Rb3At2Br (No. 71) by r²SCAN+rVV10 shifted to the HSE06 gap → onset of direct absorption at 1 per μm 4.16 eV, calculated onset above band gap 0.09 eV, onset of direct absorption at 10 per μm 5.13 eV, direct absorption at 589 nm 0.00 per μm, efficiency of an ideal solar cell 0.5 μm thick by direct absorption 0.0 %
Ti2PdCu3Al2 (No. 115) by r2SCAN meta-GGA → shear modulus 58.1 GPa, Young's modulus 155 GPa, Poisson ratio 0.33, density 6.72 g/cm³, hydrostatic bulk modulus 155 GPa, universal anisotropy index 3.3
KYCuSe3 (No. 11) by r²SCAN+rVV10 → plasma frequency 1.72 eV, rms Fermi velocity 2.32 ×10⁵ m/s, resistivity times mean free path 40.9 ×10⁻¹⁶ Ω m², lowest plasma frequency 0.77 eV, highest plasma frequency 2.49 eV, resistivity times mean free path along best axis 20.7 ×10⁻¹⁶ Ω m²
Ca2CoGa4Ge2 (No. 139) by r2SCAN meta-GGA → wavelength (dip in reflectance) 460 nm, reflectance (dip in reflectance) 43 %
KNaI2 (No. 166) by r²SCAN+rVV10 → quadrupole coupling size (Na) 0.275 MHz, highest NQR line (Na) 0.137 MHz, field gradient Vzz (I) -0.22 ×10²¹ V/m², field gradient's asymmetry (I) 0.00, quadrupole coupling size (I) 3.64 MHz, highest NQR line (I) 1.09 MHz
NiN2Se2 (No. 12) by r²SCAN+rVV10 → field gradient Vzz (Ni) 1.32 ×10²¹ V/m², field gradient's asymmetry (Ni) 0.08, quadrupole coupling size (Ni) 5.15 MHz, highest NQR line (Ni) 2.58 MHz, field gradient Vzz (N) -11.4 ×10²¹ V/m², field gradient's asymmetry (N) 0.01
La3Ir2Si3 (No. 63) by r2SCAN meta-GGA → resistivity times mean free path along worst axis 61.8 ×10⁻¹⁶ Ω m²
Cu2GeSe2S (No. 44) by r2SCAN meta-GGA → formation energy -0.31 eV/atom